MgHgZn₂Te₄ [Amm2, No. 38] (+2% biaxial strain in the (010) plane) was studied in HLE17, where its calculated E_gap equals 0.90 eV.